DFT results

Ti4Co(100) surface (I4/m, No. 87), 14.0 Å film by r²SCAN => density of states within about 0.2 eV of the Fermi energy 1.182 states/eV per atom
HfZrMo, slab cut parallel to the (100) plane, about 8 Å thick, with Nb for the outermost Zr by r²SCAN => density of states within about 0.2 eV of the Fermi energy 1.174 states/eV per atom
MgY3Ir2 (P4/mmm), (101) surface, 9.9 Å film by GGA-PBEsol => density of states within about 0.2 eV of the Fermi energy 0.797 states/eV per atom
NiSn2(010) surface (Pnma, No. 62), 4.0 Å film by LDA (remark: doubtful) => density of states within about 0.2 eV of the Fermi energy 0.776 states/eV per atom
Zr4CN3(110) surface (P4/mmm, No. 123), 9.2 Å film by r²SCAN => density of states within about 0.2 eV of the Fermi energy 0.273 states/eV per atom
TiVO3 (P21/m) by GGA-PBEsol => density of states within about 0.2 eV of the Fermi energy 0.463 states/eV per atom, near-E_F spin polarization 19.16 %, largest on-site spin moment 0.185 Bohr magnetons
Sc2AlN3, slab cut parallel to the (100) plane, about 11 Å thick ({211} on the underlying cubic axes), with Ga for the outermost Sc by LDA => density of states within about 0.2 eV of the Fermi energy 0.424 states/eV per atom
RhNiCu2 (R-3m, No. 166) by GGA-PBEsol => density of states within about 0.2 eV of the Fermi energy 1.167 states/eV per atom, average Fermi velocity 2.957 10⁵ m/s, near-E_F spin polarization -23.41 %, VRH shear modulus G 86.38 GPa, Young's modulus E in the Hill approximation 228.0 GPa, second-order elastic constant C11 359.8 GPa
In5AsSb4(11-20) surface (R-3m, No. 166), 6.3 Å film by HSE (remark: doubtful) => density of states within about 0.2 eV of the Fermi energy 0.330 states/eV per atom
La2AgF8(010) surface (C2/m, No. 12), 5.6 Å film by GGA-PBEsol => density of states within about 0.2 eV of the Fermi energy 0.372 states/eV per atom
RhCo (I41/amd), (110) surface, 6.4 Å film by r²SCAN => density of states within about 0.2 eV of the Fermi energy 0.844 states/eV per atom, near-E_F spin polarization -61.12 %, largest on-site spin moment 2.290 Bohr magnetons
Mg3Y3PdCu2 (P-62m, No. 189) by GGA-PBEsol => density of states within about 0.2 eV of the Fermi energy 0.993 states/eV per atom, VRH shear modulus G 18.98 GPa, Young's modulus E in the Hill approximation 52.09 GPa, second-order elastic constant C11 89.32 GPa, second-order elastic constant C12 53.34 GPa, second-order elastic constant C13 62.12 GPa